First-principles data

crystal	symmetry	system	functional	lattice thermal conductivity [W/(m K)]	isotopically pure lattice thermal conductivity [W/(m K)]	lattice thermal conductivity in 100 nm grains [W/(m K)]	lattice thermal diffusivity [mm²/s]	isochoric heat capacity [MJ/(m³ K)]	heat capacity weighted anharmonic linewidth percent of frequency
AuCrS4	P2/m, #10	at a temperature of 300 K	DFT (r2SCAN)	23	23	12	12	1.88	0.52